ScTiAl6 (P4/mmm), Cd substituting for Al (next to 8 Al, 2 Sc and 2 Ti), 1 in 24 | HSE06 | substitution energy 0.49 eV
Rb2PdO2 (Cmc21), Cs substituting for Rb (4-fold site), 1 in 12 | MACE-MPA-0 (machine-learned potential) | substitution energy 0.18 eV
Cd3HgSe4 (Pmn21), Bi substituting for Se (site 1 of 3), 1 in 16 | HSE06 (remark: doubtful: it includes the strain energy of another functional's geometry) | substitution energy 2.80 eV
Hf2ZrIr9 (P4/mmm), Ta replacing Hf, 1/4 substitution | PBEsol | substitution energy 0.19 eV